a (110)-oriented AgPd4Ca5 surface (space group P4/mmm) (5.0 Å thick) was studied in HSE12s, where its density of states within about 0.2 eV of the Fermi energy equals 0.359 states/eV per atom.